PET-MAD-S 1.6 (machine-learned potential) predicts that InGa$_{2}$AlP$_{4}$ (P$\bar{4}$2m) has a formation energy of -0.52 eV/atom.
DFT-HSE06 predicts that MoP$_{2}$ (Fd$\bar{3}$m) has a formation energy of 0.61 eV/atom.
r2SCAN+rVV10 predicts that Zr4In2BN (P-3m1) has a formation energy of -0.92 eV/atom.
DFT-r2SCAN gives NaLiAl$_{2}$Te$_{4}$ (I$\bar{4}$) a formation energy of -0.83 eV/atom.
DFT-r2SCAN gives Cd$_{2}$SrBr$_{6}$ (P$\bar{6}$2m) a formation energy of -1.43 eV/atom.
DFT-HSE06 gives BaCd$_{2}$ (P6/mmm) (remark: doubtful: it relaxed to a cell whose proportions differ from the given one's by over 8%) a formation energy of -0.33 eV/atom.
revTPSS predicts that Ag$_{2}$CdSiTe$_{4}$ (I$\bar{4}$2m) (remark: doubtful: it includes the strain energy of another functional's geometry) has a formation energy of -0.07 eV/atom.
PBEsol+D3(BJ)-ATM predicts that K3H2Br (P-3m1) has a formation energy of -0.83 eV/atom.
WC predicts that MgGeAs$_{2}$O$_{8}$ (C2/m) (remark: doubtful: it includes the strain energy of another functional's geometry) has a formation energy of -1.44 eV/atom.
DFT-r2SCAN predicts that Ba3AlN3 (P63/m) has a formation energy of -0.87 eV/atom.
PBEsol+D3 predicts that Sn2Si5C (Cmm2) has a formation energy of 0.34 eV/atom.
DFT-HSE06 gives YInGaAlSb4 (Pm) (remark: doubtful: it includes the strain energy of another functional's geometry) a formation energy of -0.33 eV/atom.
DFT-HSE06 predicts that Mo$_{2}$Ru$_{2}$CN (Imm2) (remark: doubtful: it includes the strain energy of another functional's geometry) has a formation energy of 0.15 eV/atom.
vdW-DF-cx predicts that Sc$_{6}$Ni$_{2}$PdZn$_{3}$ (Cmmm) (remark: doubtful: it includes the strain energy of another functional's geometry) has a formation energy of -0.51 eV/atom.
MACE-MPA-0 (machine-learned potential) predicts that CrGeS$_{2}$ (R$\bar{3}$m) (remark: not the ground state) has a formation energy of -0.34 eV/atom.
DFT-r2SCAN predicts that BaSrCuZn (R3m) has a formation energy of -0.13 eV/atom.
DFT (LDA) gives Mg2CdZn2S5 (R3m) (remark: doubtful: it includes the strain energy of another functional's geometry) a formation energy of -1.07 eV/atom.
DFT-r2SCAN gives Na$_{3}$InI$_{3}$Cl$_{3}$ (P1) a formation energy of -1.51 eV/atom.
PET-OMAD-S (machine-learned potential) predicts that Ga$_{4}$B$_{3}$Sb$_{7}$ (R3m) has a formation energy of 0.23 eV/atom.
SevenNet-0 (machine-learned potential) gives MgYScNi2 (I-4m2) a formation energy of -0.33 eV/atom.
DFT-PBEsol predicts that RbNaAsH (P3m1) has a formation energy of -0.33 eV/atom.
rVV10 gives Al$_{2}$AsPSe$_{8}$ (C2) a formation energy of -0.31 eV/atom.
PET-OMAD-S (machine-learned potential) gives Ga$_{3}$Al$_{2}$P$_{3}$N$_{2}$ (R3m) a formation energy of -0.38 eV/atom.
DFT (LDA) predicts that Mo$_{2}$TiSe$_{6}$ (C2/m) (remark: doubtful: it includes the strain energy of another functional's geometry) has a formation energy of -0.71 eV/atom.